Computed values

Within hybrid DFT (HSE06), BaCoFeP₂ (No. 5) (remark: doubtful: it includes the strain energy of another functional's geometry) is found to have an enthalpy of formation of -0.53 eV per atom.

Al₅CoNi₃Pt (No. 139) was studied in DFT-PBEsol, where its enthalpy of formation equals -0.71 eV per atom.

1T-PtS2 (P-3m1) was studied in r2SCAN+D3(BJ), where its enthalpy of formation equals -0.51 eV per atom. Experimentally, it has a formation enthalpy of -110.1 kJ/mol (298 K).

Within DFT-PBEsol, InMnNiRh (No. 47) is found to have an enthalpy of formation of -0.15 eV per atom.

Within optB88-vdW, iron distannide (No. 70) (remark: doubtful: it includes the strain energy of another functional's geometry) is found to have an enthalpy of formation of 0.06 eV per atom.

Within rVV10, CrGa₂S₄ (No. 164) is found to have an enthalpy of formation of -0.72 eV per atom.

Within DFT-PBEsol, C₄SiTaTi₂ (No. 156) is found to have an enthalpy of formation of -0.06 eV per atom.

calcium chromate(VI) (No. 74) was studied in DFT-PBEsol, where its enthalpy of formation equals -2.40 eV per atom. Measurements on CaCrO4 (I41/amd) find a formation enthalpy of -1379 kJ/mol (298.15 K).

Within DFT-PBEsol, Na3AsSe3 (R3c) is found to have an enthalpy of formation of -0.77 eV per atom.

Within DFT (LDA), C₆H₆IN (No. 11) (remark: doubtful: it includes the strain energy of another functional's geometry) is found to have an enthalpy of formation of -0.06 eV per atom.

AsS (Fm-3m) was studied in rev-vdW-DF2, where its enthalpy of formation equals 0.08 eV per atom. Experimentally, As4S4 (α, monoclinic, P21/c) has a formation enthalpy of -146 kJ/mol, or -0.189 eV/atom (298.15 K).

Fe2Al3Sn (Fd-3m) was studied in DFT-PBEsol, where its enthalpy of formation equals -0.11 eV per atom.